Calculated properties

DFT-r2SCAN gives MoMnBr<sub>5</sub> (molybdenum manganese bromide) (#15) a ⟨d<sub>NN</sub>⟩ (Br site, 2-fold coordination) of 2.568 Å.